Computed values

[DFT-r2SCAN] NiPaRh2 (P4/mmm, tetragonal): Pa 6d PDOS at EF (states/eV/Pa atom) = 0.17, Pa 5f PDOS at EF (states/eV/Pa atom) = 0.20, Ni 3d PDOS at EF (states/eV/Ni atom) = 1.05, Rh 4d PDOS at EF (states/eV/Rh atom) = 0.60
[r2SCAN+rVV10] BrO2RbS (Pmmn, orthorhombic): bulk elastic modulus = 16 GPa
[DFT-r2SCAN] Ba2Ge3Zn6 (P-62m, hexagonal): absorption cross section per unit volume of a small sphere in water from 400 to 700 nm = 9.8 μm²/μm³, absorption cross section per unit volume of a small sphere in water from 700 to 1350 nm = 3.9 μm²/μm³
[DFT-r2SCAN] Sc4HfPt5 (P4/mmm): density of states at the Fermi level with spin-orbit coupling = 0.62 per eV per atom, cohesive energy per atom with spin-orbit coupling (SOC) = 6.00 eV/atom